DFT results

Within r2SCAN+rVV10, CaZnIn (space group No. 62) is found to have a density ρ of 5.24 g/cm^3, a formation energy ΔEcp relative to the most competing phases of -8 meV atom⁻¹, an atomization energy per atom of 2.65 eV per atom and a N(EF) of 0.36 per eV per atom. Within r2SCAN+rVV10, PbY₂I₂ (space group No. 166) is found to have a density ρ of 5.99 g/cm^3, a formation energy ΔEcp relative to the most competing phases of -29 meV atom⁻¹ and an atomization energy per atom of 4.20 eV per atom. olivine-type Ca₂GeS₄ was studied in r²SCAN, where its density ρ equals 2.62 g/cm^3, its formation energy ΔEcp relative to the most competing phases equals -30 meV atom⁻¹ and its atomization energy per atom equals 4.45 eV per atom. As measured, it has a density of 2.66 g/cm³ (orthorhombic, calculated from X-ray cell). Within r2SCAN+rVV10, La3CrN5 (space group I4/mcm) is found to have a density ρ of 6.80 g/cm^3, a formation energy ΔEcp relative to the most competing phases of -15 meV atom⁻¹ and an atomization energy per atom of 5.96 eV per atom. Within r²SCAN, PdGe₂ (space group No. 140) is found to have a density ρ of 8.28 g/cm^3, a formation energy ΔEcp relative to the most competing phases of 224 meV atom⁻¹, an atomization energy per atom of 4.01 eV per atom and a N(EF) of 0.40 per eV per atom. V₂C (vanadium hemicarbide) (space group No. 60) was studied in r²SCAN, where its density ρ equals 5.84 g/cm^3, its formation energy ΔEcp relative to the most competing phases equals 9 meV atom⁻¹, its atomization energy per atom equals 6.22 eV per atom and its N(EF) equals 0.46 per eV per atom. Measurements on V2C (Fe2N type, P63/mmc) find a density of 5750 kg/m³. Nb16FeRu8B16 (space group P1) (no spin) was studied in r²SCAN, where its density ρ equals 8.57 g/cm^3, its atomization energy per atom equals 6.81 eV per atom and its N(EF) equals 0.519 per eV per atom. Within HSE, Ca7AuV8O16 (space group C2/m) is found to have a density ρ of 5.03 g/cm^3 and a formation energy ΔEcp relative to the most competing phases of 143 meV atom⁻¹. Cu₄ZrTe₄ (space group No. 121) was studied in optB86b-vdW, where its density ρ equals 6.39 g/cm^3 and its formation energy ΔEcp relative to the most competing phases equals 59 meV atom⁻¹. Rh16W7SbO48 (space group Fmmm) (no spin) was studied in r²SCAN, where its density ρ equals 8.17 g/cm^3, its atomization energy per atom equals 5.38 eV per atom and its N(EF) equals 0.23 per eV per atom. Sc4Te4Se (space group C2/m) was studied in r²SCAN, where its density ρ equals 5.36 g/cm^3, its formation energy ΔEcp relative to the most competing phases equals 37 meV atom⁻¹, its atomization energy per atom equals 4.59 eV per atom and its N(EF) equals 0.46 per eV per atom. VFe (space group No. 227) was studied in r²SCAN, where its density ρ equals 7.23 g/cm^3, its formation energy ΔEcp relative to the most competing phases equals 36 meV atom⁻¹, its atomization energy per atom equals 4.74 eV per atom and its N(EF) equals 0.32 per eV per atom. Within r²SCAN, Ag₆ZnIn₃ (space group No. 11) is found to have a density ρ of 9.45 g/cm^3, a formation energy ΔEcp relative to the most competing phases of 27 meV atom⁻¹, an atomization energy per atom of 2.62 eV per atom and a N(EF) of 0.26 per eV per atom. Within r²SCAN, Zr₂TcIn (space group No. 225) is found to have a density ρ of 8.28 g/cm^3, a formation energy ΔEcp relative to the most competing phases of 159 meV atom⁻¹, an atomization energy per atom of 5.31 eV per atom and a N(EF) of 0.52 per eV per atom. Within r²SCAN, Ni₂Pt₃ (space group No. 65) is found to have a density ρ of 17.11 g/cm^3, a formation energy ΔEcp relative to the most competing phases of 28 meV atom⁻¹, an atomization energy per atom of 5.37 eV per atom and a N(EF) of 1.15 per eV per atom. Within r2SCAN+rVV10, calcite-type gallium orthoborate is found to have a density ρ of 5.02 g/cm^3, a formation energy ΔEcp relative to the most competing phases of -40 meV atom⁻¹ and an atomization energy per atom of 5.98 eV per atom. Within r²SCAN, Mg₂GeSiN₄ (space group No. 31) is found to have a density ρ of 3.83 g/cm^3, a formation energy ΔEcp relative to the most competing phases of 55 meV atom⁻¹ and an atomization energy per atom of 4.89 eV per atom. Cs₂Ag₂ZrTe₄ (space group No. 21) was studied in r2SCAN+rVV10, where its density ρ equals 5.52 g/cm^3, its formation energy ΔEcp relative to the most competing phases equals -42 meV atom⁻¹ and its atomization energy per atom equals 3.59 eV per atom. Re (space group Im-3m) was studied in r²SCAN, where its density ρ equals 20.84 g/cm^3, its atomization energy per atom equals 7.27 eV per atom and its N(EF) equals 0.925 per eV per atom. Experimentally, Re (P63/mmc) has a cohesive energy of 774 kJ/mol (sublimation enthalpy to atoms). Experimentally, Re (hcp, P63/mmc) has a density of 21.02 g/cm³ (293 K). Ti₂Ge₃ (space group No. 64) was studied in r²SCAN, where its density ρ equals 6.21 g/cm^3, its formation energy ΔEcp relative to the most competing phases equals 124 meV atom⁻¹, its atomization energy per atom equals 4.60 eV per atom and its N(EF) equals 0.43 per eV per atom. Li₂PbSiO₄ (space group No. 152) was studied in r²SCAN, where its density ρ equals 5.59 g/cm^3, its formation energy ΔEcp relative to the most competing phases equals 30 meV atom⁻¹ and its atomization energy per atom equals 5.08 eV per atom. Within r²SCAN, InHf₃N₂ (space group No. 194) is found to have a density ρ of 12.56 g/cm^3, a formation energy ΔEcp relative to the most competing phases of 27 meV atom⁻¹, an atomization energy per atom of 6.60 eV per atom and a N(EF) of 0.39 per eV per atom. Cs₂₄Pr₇WO₂₄ (space group No. 8) was studied in r2SCAN0, where its density ρ equals 5.02 g/cm^3 and its formation energy ΔEcp relative to the most competing phases equals 134 meV atom⁻¹. Within r²SCAN, RbBa7Ru16O48 (space group P-31m) is found to have a density ρ of 5.27 g/cm^3, a formation energy ΔEcp relative to the most competing phases of 5 meV atom⁻¹, an atomization energy per atom of 5.11 eV per atom and a N(EF) of 0.16 per eV per atom.